Computed values

| compound | space group | case | functional | remark | substitution energy [eV] |
|---|---|---|---|---|---|
| RhHfAs | Pnma, #62 | substitutional Si on the As site (Si<sub>As</sub>), on 1 of 8 sublattice sites | r²SCAN | - | -0.4 |
| NiCo<sub>2</sub>VSi<sub>5</sub> | P3m1, #156 | substitutional As on the Si site (As<sub>Si</sub>) (site 1 of 5), on 1 of 20 sublattice sites | r2SCAN+rVV10 | - | 0.8 |
| FeK<sub>2</sub>C<sub>4</sub>O<sub>4</sub> | Fddd, #70 | substitutional Rh on the Fe site (Rh<sub>Fe</sub>), on 1 of 4 sublattice sites | r²SCAN | - | 2.6 |
| purple plague (Al<sub>2</sub>Au) | Fm-3m, #225 | substitutional Hf on the Au site (Hf<sub>Au</sub>), on 1 of 16 sublattice sites | GGA-PBEsol | doubtful | 3.1 |